Relaxed structures from a DFT study of a Ge dangling bond (backed by three Ge) near the interface of SiO2 on Ge(001)

They can include metastable forms and reference structures, such as a clean host or a free molecule. Learned potentials proposed many of the starting structures, and made any amorphous part.

A reaction's end (Ge96H5O72Si30, net moment 1 μB), relaxed in r2SCAN:
203
Lattice="11.3532 0 0 0 11.3532 0 -0.0758 -0.4005 28.642" pbc="T T T"
O 11.338 5.702 0.379
O 5.651 11.213 0.384
Ge 9.824 10.111 0.645
Ge 6.934 6.866 0.817
Ge 3.702 3.746 0.898
Ge 10.276 4.374 0.889
Ge 6.688 1.125 1.076
Ge 2.042 1.876 1.061
Ge 4.511 10.047 1.064
Ge 1.145 6.787 1.165
Ge 8.436 5.461 2.167
Ge 11.182 8.585 2.156
Ge 0.074 2.726 2.273
Ge 5.661 8.342 2.33
Ge 8.446 11.28 2.279
Ge 5.463 2.76 2.37
Ge 2.748 5.45 2.406
Ge 2.856 11.313 2.359
Ge 9.828 7.023 3.583
Ge 1.345 9.849 3.645
Ge 9.914 1.332 3.658
Ge 7.042 4.106 3.676
Ge 4.198 6.937 3.713
Ge 7.109 9.779 3.726
Ge 4.228 1.278 3.877
Ge 1.338 4.106 3.859
Ge 8.477 2.716 5.103
Ge 5.648 5.541 5.12
Ge 11.238 5.614 5.099
Ge 2.754 8.396 5.078
Ge 8.49 8.363 5.139
Ge 11.307 11.25 5.104
Ge 2.783 2.696 5.238
Ge 5.677 11.182 5.178
Ge 9.853 4.173 6.533
Ge 1.344 6.989 6.535
Ge 7.042 6.966 6.548
Ge 4.182 9.785 6.538
Ge 9.905 9.808 6.537
Ge 1.34 1.283 6.589
Ge 7.082 1.287 6.557
Ge 4.231 4.14 6.576
Ge 11.282 2.748 7.947
Ge 5.607 8.372 7.946
Ge 5.643 2.704 7.977
Ge 2.78 5.562 7.953
Ge 8.445 5.558 7.98
Ge 11.304 8.403 7.984
Ge 2.773 11.211 7.97
Ge 8.483 11.216 7.965
Ge 4.203 1.276 9.381
Ge 9.885 1.317 9.357
Ge 1.367 4.135 9.384
Ge 7.048 4.132 9.404
Ge 4.201 6.969 9.38
Ge 9.871 6.974 9.403
Ge 1.36 9.821 9.413
Ge 7.024 9.797 9.359
Ge 5.615 -0.151 10.796
Ge 11.287 -0.072 10.795
Ge 2.782 2.691 10.802
Ge 8.47 2.694 10.792
Ge 5.612 5.546 10.802
Ge 11.306 5.549 10.809
Ge 2.802 8.4 10.79
Ge 8.429 8.404 10.804
Ge 7.051 1.26 12.193
Ge 4.215 4.101 12.211
Ge 9.9 4.085 12.214
Ge 1.387 6.998 12.191
Ge 7.006 6.982 12.234
Ge 4.196 9.803 12.249
Ge 9.825 9.889 12.185
Ge 1.358 1.297 12.263
Ge 11.3 8.504 13.504
Ge 5.655 2.655 13.606
Ge 2.804 5.541 13.587
Ge 8.451 5.514 13.562
Ge 2.751 -0.158 13.68
Ge 8.408 -0.111 13.706
Ge 11.295 2.694 13.715
Ge 5.577 8.383 13.703
Ge 9.923 6.998 14.807
Ge 4.188 1.282 15.041
Ge 7.081 4.073 15.004
Ge 1.341 4.227 15.063
Ge 4.137 6.958 15.109
Ge 1.342 9.768 15.121
Ge 9.848 1.279 15.167
Ge 6.976 9.796 15.15
Ge 0.374 6.19 16.204
Ge 3.047 3.02 16.297
Ge 5.486 5.311 16.338
Ge 8.698 8.465 16.272
Ge 8.795 3.072 16.437
Ge 2.232 7.858 16.36
Ge 5.531 -0.104 16.536
Ge 11.011 10.921 16.52
H 9.874 4.141 16.599
O 9.963 9.54 16.847
O 4.221 4.207 16.911
O 6.636 0.995 17.377
O 2.431 2.336 17.825
O 6.462 5.696 17.785
O 10.851 6.06 17.759
O 8.271 7.662 17.778
H 2.522 8.184 17.822
O 4.583 10.451 17.836
O 8.375 2.723 18.134
O 5.701 8.112 18.122
O 11.27 0.003 18.23
Si 6.93 7.097 18.457
Si 7.044 1.947 18.623
O 1.274 4.526 18.725
Si 5.155 9.396 18.934
O 5.875 2.987 18.988
Si 2.2 3.27 19.119
Si 0.141 5.588 19.163
O 8.929 10.579 19.351
Si 10.533 10.737 19.539
O 3.553 3.897 19.711
O 6.382 10.014 19.759
O 0.811 6.87 19.894
O 11.058 9.251 19.893
O 7.277 1.114 19.981
O 4.037 8.884 19.967
Si 5.076 3.738 20.149
O 10.389 4.893 20.099
O 7.246 7.034 20.065
Si 7.618 10.912 20.227
O 1.542 2.415 20.323
O 5.586 5.221 20.452
O 10.824 0.362 20.794
Si 0.49 8.186 20.78
O 9.532 2.627 21.216
Si 6.865 5.882 21.151
Si 9.561 4.242 21.315
O 8.057 4.804 21.266
O 1.851 8.88 21.324
Si 3.391 8.396 21.358
O 3.36 6.77 21.481
O 5.16 2.986 21.586
O 1.656 4.549 21.83
O 7.849 10.655 21.799
Si 10.423 1.454 21.907
Si 1.595 2.902 21.872
O 11.048 7.675 22.106
Si 2.652 5.686 22.466
O 0.351 2.174 22.578
O 4.188 9.074 22.595
O 2.886 2.417 22.697
O 10.289 4.614 22.719
O 6.457 6.376 22.652
Si 4.246 3.265 22.894
O 9.647 0.695 23.109
Si 8.162 0.078 23.183
O 3.849 4.823 23.154
O 7.151 1.318 23.416
O 1.753 6.566 23.489
O 4.85 0.137 23.57
Si 0.349 7.392 23.568
Si 4.34 9.998 23.917
O 8.303 5.346 24.145
Si 5.771 1.276 24.248
O 5.048 2.716 24.166
Si 9.89 5.145 24.186
Si 7.038 6.321 24.175
O 0.612 8.824 24.253
O 7.945 10.378 24.387
O 10.665 6.536 24.455
O 7.52 7.807 24.547
O 2.892 10.173 24.595
O 5.472 9.379 24.91
Si 7.075 9.24 25.134
Si 1.626 9.484 25.307
O 10.198 4.125 25.406
O 6.106 5.734 25.393
O 6.056 1.019 25.828
O 8.259 2.454 26.075
O 0.794 10.551 26.203
O 2.225 8.308 26.25
Si 9.185 3.686 26.593
H 9.639 7.931 26.631
O 7.483 9.271 26.71
Si 6.843 2.069 26.781
H 3.519 4.124 26.75
Si 6.525 4.996 26.801
O 5.966 3.462 26.857
O 8.151 4.918 26.942
O 2.79 4.243 27.371
H 2.658 5.201 27.476
Si 8.642 8.504 27.563
Si 2.448 8.344 27.845
Si 0.81 10.841 27.803
O 9.935 3.241 27.942
O 1.692 0.813 28.057
O 5.917 5.773 28.095
O 7.185 1.493 28.232
O 3.947 8.79 28.222
O 2.077 6.876 28.4
O 10.745 -0.329 28.55
O 1.449 9.478 28.477
O 8.06 7.396 28.564

A reaction's end (Ge96H5O72Si30, net moment 1 μB), relaxed in r2SCAN:
203
Lattice="11.3532 0 0 0 11.3532 0 -0.0758 -0.4005 28.642" pbc="T T T"
Ge 3.168 3.936 0.42
O 5.609 11.241 0.377
O 11.176 5.848 0.488
Ge 9.764 10.137 0.651
Ge 6.926 6.843 0.807
Ge 10.251 4.398 0.913
Ge 1.996 1.852 1.023
Ge 6.616 1.176 1.067
Ge 4.484 10.057 1.057
Ge 1.091 6.837 1.226
Ge 8.405 5.448 2.197
Ge 11.136 8.643 2.208
Ge 0.065 2.732 2.27
Ge 5.658 8.348 2.305
Ge 8.4 11.317 2.303
Ge 2.863 -0.006 2.37
Ge 5.433 2.816 2.433
Ge 2.752 5.432 2.359
Ge 9.803 7.029 3.594
Ge 9.901 1.353 3.664
Ge 7.046 4.096 3.727
Ge 4.199 6.933 3.682
Ge 7.086 9.785 3.728
Ge 1.334 9.888 3.658
Ge 1.352 4.107 3.841
Ge 4.237 1.3 3.897
Ge 8.498 2.723 5.148
Ge 5.64 5.549 5.131
Ge 11.248 5.618 5.09
Ge 2.751 8.399 5.062
Ge 11.297 11.274 5.124
Ge 8.474 8.371 5.153
Ge 5.67 11.179 5.2
Ge 2.772 2.701 5.256
Ge 1.342 6.999 6.53
Ge 4.173 9.78 6.545
Ge 9.895 9.819 6.542
Ge 1.331 1.297 6.611
Ge 7.081 1.292 6.57
Ge 4.222 4.15 6.584
Ge 9.876 4.189 6.551
Ge 7.029 6.977 6.561
Ge 5.64 2.713 7.985
Ge 11.287 2.76 7.975
Ge 2.774 5.574 7.961
Ge 8.448 5.568 7.985
Ge 5.602 8.378 7.964
Ge 11.302 8.41 7.985
Ge 2.767 11.212 7.978
Ge 8.48 11.221 7.982
Ge 4.201 1.28 9.386
Ge 9.884 1.324 9.37
Ge 1.372 4.147 9.402
Ge 7.051 4.138 9.408
Ge 4.197 6.974 9.392
Ge 9.87 6.984 9.409
Ge 1.356 9.824 9.42
Ge 7.021 9.802 9.373
Ge 5.613 -0.145 10.805
Ge 11.287 -0.068 10.805
Ge 2.786 2.697 10.812
Ge 8.469 2.701 10.802
Ge 5.613 5.549 10.809
Ge 11.305 5.558 10.82
Ge 2.799 8.404 10.8
Ge 8.43 8.409 10.815
Ge 7.052 1.264 12.2
Ge 4.221 4.103 12.22
Ge 9.901 4.09 12.221
Ge 1.388 7.002 12.202
Ge 7.007 6.984 12.242
Ge 9.827 9.894 12.194
Ge 1.361 1.301 12.27
Ge 4.195 9.807 12.255
Ge 11.303 8.508 13.512
Ge 5.659 2.656 13.615
Ge 2.808 5.543 13.594
Ge 8.453 5.516 13.569
Ge 2.754 -0.154 13.687
Ge 8.411 -0.106 13.713
Ge 11.297 2.698 13.72
Ge 5.578 8.386 13.708
Ge 9.926 6.999 14.811
Ge 4.194 1.28 15.048
Ge 7.087 4.072 15.01
Ge 1.347 4.226 15.068
Ge 4.141 6.96 15.115
Ge 1.348 9.77 15.126
Ge 9.852 1.283 15.173
Ge 6.979 9.797 15.152
Ge 0.378 6.189 16.207
Ge 3.053 3.017 16.302
Ge 5.493 5.311 16.34
Ge 8.703 8.469 16.273
Ge 8.799 3.073 16.447
Ge 2.236 7.859 16.367
Ge 5.537 -0.108 16.543
Ge 11.018 10.924 16.521
H 9.877 4.143 16.608
O 9.969 9.543 16.842
O 4.225 4.209 16.909
O 6.65 0.985 17.379
O 2.445 2.325 17.827
O 6.479 5.69 17.779
O 10.852 6.046 17.757
O 8.277 7.667 17.778
H 2.527 8.187 17.828
O 4.593 10.442 17.84
O 8.38 2.718 18.142
O 5.704 8.098 18.125
O 11.287 0.001 18.229
Si 6.94 7.091 18.457
Si 7.049 1.938 18.628
O 1.272 4.504 18.72
Si 5.167 9.387 18.938
O 5.875 2.973 18.984
Si 2.21 3.26 19.122
Si 0.148 5.574 19.159
O 8.944 10.584 19.342
Si 10.548 10.73 19.537
O 3.56 3.903 19.701
O 6.403 10.002 19.75
O 0.825 6.859 19.877
O 11.065 9.238 19.878
O 7.282 1.104 19.986
O 4.053 8.883 19.977
Si 5.08 3.731 20.147
O 10.396 4.884 20.098
O 7.265 7.021 20.061
Si 7.634 10.903 20.224
O 1.567 2.399 20.329
O 5.601 5.211 20.443
O 10.844 0.348 20.795
Si 0.498 8.172 20.764
Si 6.88 5.869 21.145
O 9.55 2.612 21.213
Si 9.573 4.228 21.315
O 8.068 4.786 21.263
O 1.856 8.871 21.31
Si 3.396 8.389 21.361
O 3.37 6.763 21.476
O 5.16 2.975 21.578
O 1.672 4.536 21.825
O 7.873 10.633 21.793
Si 10.441 1.44 21.908
Si 1.613 2.889 21.878
O 11.055 7.654 22.085
Si 2.667 5.675 22.463
O 0.366 2.162 22.579
O 6.473 6.371 22.641
O 4.177 9.068 22.607
O 2.9 2.408 22.71
O 10.305 4.601 22.716
Si 4.261 3.256 22.9
O 9.663 0.679 23.107
O 3.869 4.817 23.144
Si 8.179 0.06 23.177
O 7.162 1.296 23.395
O 1.76 6.553 23.478
Si 0.358 7.381 23.548
O 4.853 0.124 23.584
Si 4.342 9.987 23.931
O 8.316 5.332 24.131
Si 5.79 1.262 24.242
O 5.08 2.705 24.157
Si 9.905 5.139 24.181
Si 7.056 6.314 24.163
O 0.627 8.819 24.215
O 10.671 6.537 24.442
O 7.959 10.367 24.388
O 7.547 7.8 24.529
O 2.902 10.155 24.63
O 5.485 9.359 24.905
Si 7.088 9.224 25.125
Si 1.613 9.467 25.301
O 10.221 4.131 25.406
O 6.121 5.742 25.38
O 6.104 1 25.815
O 8.318 2.432 26.092
O 0.747 10.524 26.179
O 2.177 8.287 26.261
Si 9.211 3.696 26.597
H 9.664 7.939 26.659
O 7.481 9.243 26.706
Si 6.885 2.058 26.765
O 6.019 3.446 26.815
Si 6.535 4.987 26.777
O 8.165 4.923 26.921
H 1.981 4.975 27.603
Si 8.635 8.484 27.571
O 2.018 4.016 27.726
Si 0.747 10.819 27.775
Si 2.39 8.337 27.857
O 1.635 0.78 28.032
O 9.956 3.28 27.958
O 5.925 5.75 28.081
O 7.188 1.489 28.233
O 3.889 8.797 28.231
O 2.001 6.889 28.439
O 10.68 -0.329 28.517
H 4.507 3.387 28.531
O 1.385 9.473 28.476
O 8.065 7.366 28.566

A reaction's end (Ge96H5O72Si30, net moment 1 μB), relaxed in r2SCAN:
203
Lattice="11.3532 0 0 0 11.3532 0 -0.0758 -0.4005 28.642" pbc="T T T"
O 0.032 5.666 0.351
O 5.647 11.215 0.381
Ge 9.811 10.115 0.645
Ge 6.938 6.862 0.801
Ge 3.661 3.737 0.896
Ge 10.277 4.375 0.889
Ge 6.695 1.121 1.064
Ge 2.026 1.86 1.093
Ge 4.516 10.038 1.052
Ge 1.138 6.805 1.168
Ge 8.439 5.471 2.163
Ge 11.159 8.584 2.161
Ge 0.063 2.729 2.29
Ge 5.458 2.769 2.333
Ge 5.667 8.336 2.319
Ge 8.44 11.28 2.286
Ge 2.737 5.461 2.401
Ge 2.853 11.287 2.351
Ge 9.82 7.025 3.592
Ge 1.336 9.838 3.644
Ge 9.907 1.328 3.665
Ge 7.038 4.102 3.66
Ge 4.201 6.935 3.706
Ge 7.103 9.777 3.725
Ge 4.224 1.284 3.851
Ge 1.335 4.114 3.863
Ge 8.469 2.716 5.1
Ge 5.649 5.537 5.111
Ge 11.234 5.618 5.105
Ge 2.753 8.391 5.074
Ge 8.48 8.364 5.144
Ge 11.306 11.246 5.104
Ge 2.784 2.696 5.229
Ge 5.669 11.188 5.166
Ge 9.848 4.172 6.531
Ge 1.344 6.99 6.537
Ge 7.037 6.962 6.548
Ge 4.178 9.787 6.53
Ge 9.902 9.806 6.537
Ge 1.34 1.282 6.584
Ge 7.076 1.286 6.553
Ge 4.231 4.138 6.569
Ge 11.28 2.746 7.942
Ge 5.602 8.373 7.942
Ge 5.64 2.703 7.975
Ge 2.78 5.559 7.95
Ge 8.443 5.556 7.981
Ge 11.303 8.402 7.985
Ge 2.771 11.21 7.968
Ge 8.479 11.216 7.961
Ge 4.201 1.274 9.38
Ge 9.882 1.315 9.354
Ge 1.366 4.132 9.38
Ge 7.045 4.13 9.404
Ge 4.198 6.969 9.378
Ge 9.87 6.972 9.403
Ge 1.359 9.82 9.413
Ge 7.021 9.795 9.356
Ge 11.285 -0.073 10.794
Ge 2.779 2.69 10.8
Ge 8.469 2.692 10.792
Ge 5.609 5.546 10.801
Ge 11.306 5.546 10.808
Ge 2.799 8.397 10.791
Ge 8.427 8.402 10.803
Ge 5.614 11.2 10.794
Ge 7.049 1.258 12.193
Ge 4.213 4.099 12.21
Ge 9.9 4.083 12.213
Ge 1.386 6.993 12.193
Ge 7.005 6.98 12.234
Ge 4.195 9.801 12.247
Ge 9.824 9.887 12.183
Ge 1.355 1.296 12.262
Ge 11.297 8.499 13.502
Ge 5.651 2.652 13.606
Ge 2.804 5.538 13.591
Ge 8.451 5.511 13.56
Ge 2.75 -0.161 13.676
Ge 8.409 -0.113 13.704
Ge 11.294 2.693 13.717
Ge 5.576 8.382 13.704
Ge 9.92 6.994 14.81
Ge 4.183 1.278 15.041
Ge 7.082 4.07 15.001
Ge 1.34 4.223 15.069
Ge 4.139 6.956 15.112
Ge 1.343 9.763 15.114
Ge 6.978 9.796 15.148
Ge 9.846 1.276 15.169
Ge 0.372 6.188 16.209
Ge 3.046 3.015 16.305
Ge 5.493 5.309 16.339
Ge 8.696 8.463 16.275
Ge 8.791 3.069 16.44
Ge 2.232 7.857 16.36
Ge 5.531 -0.107 16.533
Ge 11.015 10.915 16.512
H 9.871 4.137 16.602
O 9.968 9.535 16.842
O 4.225 4.204 16.901
O 6.626 1 17.376
O 2.439 2.337 17.838
O 6.474 5.685 17.785
O 10.846 6.06 17.762
O 8.265 7.67 17.785
H 2.521 8.19 17.821
O 4.587 10.436 17.826
O 8.362 2.726 18.135
O 5.689 8.087 18.135
O 11.29 -0.003 18.219
Si 6.932 7.087 18.466
Si 7.031 1.949 18.625
O 1.241 4.501 18.737
Si 5.159 9.388 18.931
O 5.861 2.986 18.992
Si 2.205 3.274 19.131
Si 0.13 5.586 19.169
O 8.942 10.602 19.332
Si 10.546 10.74 19.53
O 3.551 3.948 19.685
O 6.402 10.005 19.732
O 0.81 6.867 19.893
O 11.054 9.249 19.888
O 7.269 1.111 19.98
O 4.043 8.901 19.976
Si 5.062 3.747 20.148
O 10.372 4.906 20.109
O 7.259 7.02 20.072
Si 7.628 10.912 20.211
O 1.595 2.409 20.353
O 5.592 5.22 20.465
O 10.846 0.368 20.781
Si 0.489 8.186 20.776
O 9.543 2.624 21.218
Si 6.871 5.877 21.165
Si 9.561 4.238 21.327
O 8.053 4.788 21.289
O 1.849 8.885 21.314
Si 3.39 8.405 21.36
O 3.365 6.779 21.479
O 5.116 2.978 21.574
O 1.666 4.553 21.843
O 7.866 10.639 21.779
Si 10.437 1.448 21.902
Si 1.611 2.906 21.899
O 11.05 7.68 22.105
Si 2.664 5.697 22.473
O 0.357 2.173 22.583
O 4.177 9.086 22.601
O 10.295 4.61 22.729
O 6.465 6.374 22.665
O 2.881 2.434 22.764
Si 4.252 3.277 22.915
O 9.663 0.673 23.096
Si 8.175 0.058 23.166
O 3.868 4.841 23.152
O 7.169 1.301 23.393
O 1.761 6.585 23.485
O 4.85 0.151 23.562
Si 0.356 7.406 23.567
Si 4.335 10.017 23.917
Si 5.793 1.278 24.233
O 5.098 2.73 24.156
Si 9.901 5.155 24.192
O 8.314 5.351 24.158
Si 7.033 6.307 24.193
O 0.609 8.845 24.246
O 7.952 10.357 24.368
O 10.676 6.546 24.456
O 7.499 7.796 24.579
O 2.887 10.198 24.599
O 5.467 9.397 24.909
Si 7.066 9.243 25.135
Si 1.617 9.509 25.304
O 10.213 4.141 25.42
O 6.106 5.697 25.398
O 6.089 1 25.808
O 8.286 2.441 26.068
O 0.784 10.588 26.193
O 2.2 8.335 26.254
Si 9.185 3.687 26.592
H 9.642 7.968 26.62
O 7.477 9.296 26.711
Si 6.872 2.04 26.775
Si 6.506 4.96 26.809
O 5.993 3.418 26.888
O 8.142 4.901 26.951
H 1.685 2.916 27.137
O 2.055 3.776 27.377
H 1.292 4.342 27.569
Si 8.634 8.517 27.554
Si 2.439 8.368 27.845
Si 0.792 10.87 27.794
O 9.967 3.246 27.931
O 1.632 0.88 28.051
O 5.914 5.745 28.107
O 7.236 1.435 28.212
O 3.949 8.801 28.205
O 2.046 6.931 28.431
O 10.725 -0.323 28.543
O 8.058 7.385 28.532
O 1.47 9.537 28.474

A reaction's end (Ge96H5O72Si30, net moment 1 μB), relaxed in r2SCAN:
203
Lattice="11.3532 0 0 0 11.3532 0 -0.0758 -0.4005 28.642" pbc="T T T"
O 5.613 11.249 0.38
Ge 3.16 3.877 0.499
O 11.063 5.929 0.513
Ge 9.778 10.131 0.65
Ge 6.94 6.826 0.813
Ge 10.27 4.394 0.896
Ge 4.509 10.039 1.046
Ge 6.628 1.178 1.067
Ge 2.015 1.792 1.093
Ge 1.085 6.827 1.173
Ge 8.411 5.415 2.193
Ge 11.148 8.624 2.202
Ge 0.077 2.731 2.277
Ge 5.669 8.33 2.301
Ge 8.408 11.309 2.3
Ge 5.415 2.819 2.407
Ge 2.724 5.436 2.352
Ge 2.877 11.279 2.39
Ge 9.8 7.019 3.58
Ge 9.899 1.353 3.661
Ge 7.03 4.082 3.72
Ge 4.19 6.925 3.671
Ge 7.087 9.78 3.725
Ge 1.324 9.861 3.672
Ge 4.237 1.292 3.883
Ge 1.349 4.11 3.852
Ge 8.488 2.718 5.144
Ge 5.632 5.543 5.124
Ge 11.239 5.62 5.093
Ge 2.748 8.382 5.068
Ge 8.475 8.362 5.146
Ge 11.295 11.272 5.122
Ge 5.67 11.177 5.196
Ge 2.773 2.692 5.251
Ge 9.869 4.182 6.547
Ge 1.339 6.988 6.536
Ge 4.172 9.773 6.54
Ge 9.892 9.813 6.537
Ge 1.331 1.292 6.608
Ge 7.079 1.285 6.57
Ge 4.221 4.142 6.582
Ge 7.025 6.971 6.553
Ge 5.639 2.708 7.985
Ge 11.285 2.756 7.971
Ge 2.772 5.563 7.963
Ge 8.443 5.564 7.981
Ge 5.601 8.373 7.96
Ge 11.3 8.406 7.984
Ge 2.767 11.206 7.974
Ge 8.48 11.213 7.981
Ge 4.199 1.274 9.383
Ge 9.882 1.319 9.367
Ge 1.369 4.14 9.402
Ge 7.05 4.135 9.407
Ge 4.196 6.969 9.389
Ge 9.867 6.979 9.406
Ge 1.355 9.821 9.418
Ge 7.019 9.797 9.371
Ge 5.612 -0.149 10.804
Ge 11.287 -0.071 10.803
Ge 2.785 2.691 10.811
Ge 8.468 2.697 10.801
Ge 5.612 5.546 10.808
Ge 11.303 5.555 10.818
Ge 2.798 8.4 10.798
Ge 8.429 8.405 10.814
Ge 7.051 1.262 12.199
Ge 4.22 4.1 12.217
Ge 9.899 4.088 12.22
Ge 1.386 6.999 12.199
Ge 7.006 6.981 12.241
Ge 9.826 9.892 12.191
Ge 1.359 1.298 12.27
Ge 4.194 9.804 12.254
Ge 11.302 8.507 13.51
Ge 5.658 2.654 13.614
Ge 2.807 5.54 13.592
Ge 8.453 5.514 13.569
Ge 2.754 -0.157 13.686
Ge 8.41 -0.108 13.711
Ge 11.297 2.696 13.72
Ge 5.578 8.385 13.707
Ge 9.926 6.998 14.81
Ge 4.192 1.28 15.047
Ge 7.086 4.071 15.009
Ge 1.346 4.225 15.068
Ge 4.141 6.958 15.113
Ge 1.347 9.768 15.124
Ge 9.851 1.281 15.172
Ge 6.979 9.797 15.151
Ge 0.38 6.189 16.204
Ge 3.052 3.017 16.303
Ge 5.493 5.311 16.34
Ge 8.704 8.469 16.272
Ge 8.799 3.073 16.445
Ge 2.236 7.859 16.364
Ge 5.539 -0.106 16.541
Ge 11.019 10.924 16.519
H 9.878 4.142 16.606
O 9.969 9.545 16.844
O 4.225 4.209 16.91
O 6.647 0.991 17.378
O 2.444 2.33 17.831
O 6.478 5.691 17.78
O 10.855 6.053 17.756
O 8.277 7.667 17.778
H 2.527 8.186 17.826
O 4.595 10.445 17.838
O 8.38 2.72 18.141
O 5.704 8.1 18.125
O 11.289 0.006 18.226
Si 6.94 7.092 18.457
Si 7.049 1.942 18.628
O 1.275 4.514 18.721
Si 5.169 9.39 18.936
O 5.876 2.979 18.987
Si 2.211 3.268 19.124
Si 0.148 5.581 19.158
O 8.948 10.592 19.343
Si 10.553 10.738 19.536
O 3.561 3.908 19.704
O 6.408 10.004 19.747
O 0.822 6.865 19.883
O 11.07 9.247 19.879
O 7.281 1.108 19.985
O 4.056 8.889 19.976
Si 5.082 3.737 20.149
O 10.394 4.886 20.091
O 7.265 7.025 20.061
Si 7.636 10.908 20.223
O 1.566 2.411 20.334
O 5.601 5.217 20.446
O 10.85 0.358 20.793
Si 0.5 8.181 20.767
Si 6.881 5.874 21.147
O 9.551 2.619 21.217
Si 9.574 4.234 21.312
O 8.068 4.79 21.263
O 1.86 8.877 21.311
Si 3.4 8.396 21.361
O 3.376 6.77 21.478
O 5.16 2.982 21.582
O 1.673 4.548 21.833
O 7.874 10.639 21.792
Si 10.444 1.447 21.908
Si 1.613 2.901 21.882
O 11.057 7.67 22.091
Si 2.67 5.687 22.468
O 0.368 2.171 22.584
O 6.476 6.374 22.645
O 4.183 9.077 22.604
O 2.899 2.419 22.717
O 10.31 4.616 22.708
Si 4.264 3.266 22.903
O 9.668 0.681 23.106
O 3.871 4.826 23.15
Si 8.182 0.065 23.176
O 7.169 1.305 23.393
O 1.765 6.573 23.479
O 4.861 0.133 23.578
Si 0.362 7.399 23.554
Si 4.346 9.997 23.927
O 8.324 5.341 24.133
Si 5.798 1.269 24.239
O 5.081 2.711 24.16
Si 9.912 5.151 24.175
Si 7.059 6.318 24.166
O 0.622 8.84 24.222
O 10.677 6.547 24.443
O 7.96 10.373 24.386
O 7.544 7.806 24.534
O 2.902 10.175 24.617
O 5.485 9.37 24.906
Si 7.087 9.232 25.128
Si 1.614 9.494 25.3
O 10.232 4.13 25.392
O 6.13 5.737 25.383
O 6.113 1.003 25.812
O 8.331 2.431 26.088
O 0.763 10.57 26.174
O 2.174 8.318 26.26
Si 9.223 3.697 26.586
H 9.653 7.929 26.657
O 7.485 9.254 26.708
Si 6.899 2.054 26.765
O 6.032 3.441 26.818
Si 6.545 4.984 26.78
O 8.177 4.918 26.922
H 1.538 3.273 27.4
Si 8.634 8.487 27.573
Si 0.751 10.851 27.774
O 10.003 3.281 27.929
Si 2.405 8.368 27.853
O 1.607 0.839 28.049
O 1.781 3.985 28.004
O 5.937 5.741 28.086
O 7.207 1.481 28.229
O 3.912 8.828 28.198
H 4.394 3.419 28.376
O 10.678 -0.324 28.509
O 2.03 6.94 28.463
O 1.415 9.523 28.472
O 8.053 7.382 28.575
